Compound, Symmetry, Functional, Result
BaYIO6, No. 149, "r²SCAN, for one domain at 0 K", magnitude of the longitudinal piezoelectric coefficient d_33 along c 0.0 pC/N
Li2HgSeI2, Cmc21, "r²SCAN+rVV10, for one domain at 0 K", magnitude of the longitudinal piezoelectric coefficient d_33 along c 6.7 pC/N
SrGeP2Se6, No. 4, "r²SCAN+rVV10, for one domain at 0 K", magnitude of the longitudinal piezoelectric coefficient d_33 along c 0.0 pC/N
LaGeTaO6, No. 149, "r²SCAN, for one domain at 0 K", magnitude of the longitudinal piezoelectric coefficient d_33 along c 0.0 pC/N
potassium cadmium tin sulfide (K2CdSnS4), No. 7, "r²SCAN, for one domain at 0 K", magnitude of the longitudinal piezoelectric coefficient d_33 along c 19.7 pC/N
KH2F3, No. 71, a symmetry test for piezoelectricity, "magnitude of the longitudinal piezoelectric coefficient d_33 along c 0.0 pC/N; maximum thickness-extensional electromechanical coupling k_t² 0.0 %; maximum longitudinal piezoelectric coefficient d_33 0.0 pC/N; maximum longitudinal piezoelectric stress coefficient 0.00 C/m2; maximum effective transverse piezoelectric coefficient e31,f 0.00 C/m2; maximum piezoelectric voltage constant g_33 0 mV m/N"
Sr6CaH12Br2, No. 174, "r²SCAN, for one domain at 0 K", magnitude of the longitudinal piezoelectric coefficient d_33 along c 0.0 pC/N
calcium bismuth vanadium oxide (Ca2BiVO6), No. 36, "r²SCAN, for one domain at 0 K", magnitude of the longitudinal piezoelectric coefficient d_33 along c 1.8 pC/N
MgS, P63mc, "r²SCAN, for one domain at 0 K", magnitude of the longitudinal piezoelectric coefficient d_33 along c 8.1 pC/N
double perovskite Ca2ScNbO6, -, a symmetry test for piezoelectricity, "magnitude of the longitudinal piezoelectric coefficient d_33 along c 0.0 pC/N; maximum thickness-extensional electromechanical coupling k_t² 0.0 %; maximum longitudinal piezoelectric coefficient d_33 0.0 pC/N; maximum longitudinal piezoelectric stress coefficient 0.00 C/m2; maximum effective transverse piezoelectric coefficient e31,f 0.00 C/m2; maximum piezoelectric voltage constant g_33 0 mV m/N"
potassium strontium fluoride (KSrF3), No. 161, "r²SCAN, for one domain at 0 K", magnitude of the longitudinal piezoelectric coefficient d_33 along c 6.0 pC/N
Cs2TeSe2, No. 44, "r²SCAN+rVV10, for one domain at 0 K", magnitude of the longitudinal piezoelectric coefficient d_33 along c 321.7 pC/N
lithium tantalum oxide (LiTaO2), No. 194, a symmetry test for piezoelectricity, "magnitude of the longitudinal piezoelectric coefficient d_33 along c 0.0 pC/N; maximum thickness-extensional electromechanical coupling k_t² 0.0 %; maximum longitudinal piezoelectric coefficient d_33 0.0 pC/N; maximum longitudinal piezoelectric stress coefficient 0.00 C/m2; maximum effective transverse piezoelectric coefficient e31,f 0.00 C/m2; maximum piezoelectric voltage constant g_33 0 mV m/N"
KI2O5F, Pc, "r²SCAN, for one domain at 0 K", magnitude of the longitudinal piezoelectric coefficient d_33 along c 22.3 pC/N
CaTiSiO5, C2/c, a symmetry test for piezoelectricity, "magnitude of the longitudinal piezoelectric coefficient d_33 along c 0.0 pC/N; maximum thickness-extensional electromechanical coupling k_t² 0.0 %; maximum longitudinal piezoelectric coefficient d_33 0.0 pC/N; maximum longitudinal piezoelectric stress coefficient 0.00 C/m2; maximum effective transverse piezoelectric coefficient e31,f 0.00 C/m2; maximum piezoelectric voltage constant g_33 0 mV m/N"
Li2SrSiO4, P3121, "r²SCAN, for one domain at 0 K", magnitude of the longitudinal piezoelectric coefficient d_33 along c 0.0 pC/N
barium zinc oxide (Ba3ZnO4), No. 160, "r²SCAN, for one domain at 0 K", magnitude of the longitudinal piezoelectric coefficient d_33 along c 10.2 pC/N
Zn2MoO4F2, C2, "r²SCAN+rVV10, for one domain at 0 K", magnitude of the longitudinal piezoelectric coefficient d_33 along c 0.0 pC/N
sodium beryllium tantalum oxide (NaBe4TaO7), No. 216, "r²SCAN, for one domain at 0 K", magnitude of the longitudinal piezoelectric coefficient d_33 along c 0.0 pC/N
lithium indium bromide (LiInBr4), No. 82, "r²SCAN+rVV10, for one domain at 0 K", magnitude of the longitudinal piezoelectric coefficient d_33 along c 0.0 pC/N
Cd(OH)F, No. 31, "r²SCAN, for one domain at 0 K", magnitude of the longitudinal piezoelectric coefficient d_33 along c 0.6 pC/N
Sr2I3Br, No. 4, "r²SCAN+rVV10, for one domain at 0 K", magnitude of the longitudinal piezoelectric coefficient d_33 along c 0.0 pC/N
Li2TeO3, No. 36, "r²SCAN+rVV10, for one domain at 0 K", magnitude of the longitudinal piezoelectric coefficient d_33 along c 66.0 pC/N
sodium strontium cobalt hydride (NaSrCoH6), No. 216, "r²SCAN, for one domain at 0 K", magnitude of the longitudinal piezoelectric coefficient d_33 along c 0.0 pC/N